Computed values

* Al2In4SbPAs4 (Cm): DD-RSH-CAM+SOC calculated band gap 0.86 eV
* trigonal uranium copper phosphide (UCu$_{2}$P$_{2}$) (P$\bar{3}$m1), +2.25% biaxial strain parallel to (10$\bar{1}$0): HISS calculated band gap 0.00 eV
* CdRuBa$_{2}$O$_{6}$ (Fm$\bar{3}$m): GGA-PBEsol calculated band gap 0.00 eV
* W$_{3}$CrTa$_{4}$N$_{4}$ (I4mm), biaxially strained by +3% in the (001) plane, cell otherwise fixed: HISS calculated band gap 0.00 eV
* Cd2GeSiN4 (I-42m), +3% biaxial strain in the (001) plane, other dimensions held: r²SCAN calculated band gap 0.49 eV
* C$_{10}$HgMn$_{2}$O$_{10}$ (P$\bar{1}$), pressure: 1.5 GPa: r2SCAN+rVV10 calculated band gap 3.15 eV
* CrB-type ZrSi, +0.75% uniaxial deformation along [100]: SCAN calculated band gap 0.00 eV [measured: unstrained ZrSi (phase not stated): band gap = 0 eV (metallic, no gap)]
* SnCuF$_{6}$ (P$\bar{3}$1c): mBEEF calculated band gap 0.00 eV
* AgCuCl6 (P312): PBEsol+DMFT calculated band gap 0.00 eV
* C$_{9}$H$_{8}$BrNO$_{2}$ (P$\bar{1}$), pressure: 8 GPa: HSE06+D3 calculated band gap 2.16 eV
* C5H13N3O3 (P-1), +1% biaxial strain in the (001) plane: LDA calculated band gap 3.55 eV
* MgAlInPbO6 (R3): PBE0 calculated band gap 3.65 eV
* CoCr$_{3}$ (Pm$\bar{3}$n), in the Cr$_{3}$Pd lattice: rSCAN calculated band gap 0.00 eV
* CaPAsO$_{6}$ (P312): revTPSS calculated band gap 4.32 eV
* Zn$_{3}$Cr (I4/mmm), FM: HSE calculated band gap 0.00 eV
* Ti$_{3}$SbO$_{2}$ (P$\bar{3}$m1), pressure: 6 GPa: optB88-vdW calculated band gap 0.00 eV
* HgMn$_{4}$O$_{5}$ (I4/m), non-spin-polarized: mBEEF calculated band gap 0.00 eV
* In4GaAsSb4 (Imm2), -0.8% biaxial strain in the (001) plane: SOGGA calculated band gap 0.00 eV
* Mg$_{4}$CsSbAs$_{2}$ (P4/mmm): DSH calculated band gap 1.79 eV
* Sc2Co9Ga (P4/mmm): GGA-PBEsol calculated band gap 0.00 eV
* BiVCl6 (R-3): GGA-PBEsol calculated band gap 0.00 eV
* CdIn$_{2}$SrCl$_{6}$ (R3): r²SCAN calculated band gap 3.84 eV
* Al2TiO5 (Pnnm), at 10 GPa: HSE calculated band gap 5.65 eV
* NiUP$_{2}$ (P4/nmm): r2SCAN+SOC calculated band gap 0.00 eV